formula & space group & case & theory & remark & result \\
\hline
α-quartz O$_2$Si & - & As$_{\mathrm{Si}}$-C$_{\mathrm{Si}}$ associate & PBE0 & the host may rearrange around As_Si–C_Si(-1) & pair binding energy (> 0 is attractive) for As$_{\mathrm{Si}}^{-1}$ + C$_{\mathrm{Si}}^{0}$ -> (As$_{\mathrm{Si}}$–C$_{\mathrm{Si}}$)$^{-1}$ 1.47 eV \\
monoclinic HfO$_2$ & P2$_1$/c, No. 14 & Y$_{\mathrm{Hf}}$-Zr$_{\mathrm{Hf}}$ associate & DFT-HSE06 & - & pair binding energy (> 0 is attractive) for Fermi level in the middle of the gap 0.02 eV; pair binding energy (> 0 is attractive) for Fermi level at the conduction band minimum -0.09 eV; pair binding energy (> 0 is attractive) for neutral defects 0.01 eV \\
alpha-Al2O3 & R-3c & N on O's site next to Y on Al's site & PBE0 & the host may rearrange around N_O–Y_Al(+3) & pair binding energy (> 0 is attractive) for N$_{\mathrm{O}}^{+3}$ + Y$_{\mathrm{Al}}^{0}$ -> (N$_{\mathrm{O}}$–Y$_{\mathrm{Al}}$)$^{+3}$ 0.78 eV \\
4H-CSi & - & As$_{\mathrm{Si}}$-N$_{\mathrm{C}}$ associate & DFT-HSE06 & - & pair binding energy (> 0 is attractive) for Fermi level at the valence band maximum -1.06 eV; pair binding energy (> 0 is attractive) for Fermi level in the middle of the gap -1.06 eV; pair binding energy (> 0 is attractive) for Fermi level at the conduction band minimum 1.57 eV; pair binding energy (> 0 is attractive) for neutral defects 1.57 eV \\
ordered Hf$_{0.5}$Zr$_{0.5}$O$_2$ & Pc, No. 7 & Ta$_{\mathrm{Hf}}$-V$_{\mathrm{O}}$ associate, modeled as an ordered alloy & DFT-HSE06 & some electrons of Ta_Hf–v_O(-5) may be the host's own; Ta_Hf–v_O(-5) may not be converged; some electrons of Ta_Hf(-4) may be the host's own & pair binding energy (> 0 is attractive) for Fermi level at the conduction band minimum 0.44 eV \\
baddeleyite (O$_2$Zr) & - & Sr$_{\mathrm{Zr}}$-Sr$_{\mathrm{Zr}}$ associate & DFT-HSE06 & the host may rearrange around Sr_Zr–Sr_Zr(0); the host may rearrange around Sr_Zr(+2) & pair binding energy (> 0 is attractive) for Fermi level at the host's own trapped hole's level 0.70 eV \\